HSE03 run on Mg3La3AuIn2 (space group P-62m, hexagonal), (10-10) facet, 13.3 Å thick film finished: calculated energy band gap = 0.00 eV
HSE06 run on Ag4Zn2Ga5 (space group C2/m, monoclinic) finished: calculated energy band gap = 0.00 eV
WC run on Ga8NP7 (space group R3), neutral Ga-on-P antisite (site 3 of 3), 32-atom cell finished: calculated electronic gap between occupied and empty levels = 0.000 eV
r²SCAN run on β-mercury (space group I4/mmm, tetragonal), neutral vacancy, vs. pure elements, 32 atoms/cell (remark: doubtful: it relaxed to a cell whose proportions differ from the given one's by over 8%) finished: formation enthalpy = 0.28 eV
PBEsol run on SrCaAg6 (space group Pmm2) finished: ΔH_f = -0.17 eV/atom
r²SCAN run on SrPd3Ag2 (space group P6/mmm) finished: V/N = 19.7 Å³ per atom
r²SCAN run on Mg3WRh4 (space group I4/mmm, tetragonal), neutral Rh monovacancy, 32-atom supercell finished: mean outward relaxation of the nearest neighbours around the defect = -0.026 Å, maximum host-atom displacement = 0.123 Å
HSE06 run on La2CrGa6 (space group Fm-3m, cubic), (110) facet, 6.3 Å thick film (remark: not the ground state) finished: N(E) within ~0.2 eV of E_F = 0.388 states/eV per atom, degree of spin polarisation around E_F = 1.66 %, highest spin magnetic moment among all atomic sites = 3.974 μ_B
r²SCAN run on Ga6P3As2Sb (space group Pm, monoclinic), neutral Ga monovacancy (site 3 of 6), vs. pure elements, 24 atoms/cell finished: formation enthalpy = 3.23 eV
HSE06 run on Hf2Ge (space group I4/mcm, tetragonal), (101) facet, 4.1 Å thick film finished: work function = 3.71 eV
r²SCAN run on Ba2Ir2BGe2 (space group C2/m), (010) surface, 10.7 Å film finished: N(E) within ~0.2 eV of E_F = 0.419 states/eV per atom
PBEsol run on PdCrO4 (space group I41md), (110) surface, 8.9 Å film finished: specific surface energy = 0.56 J/m²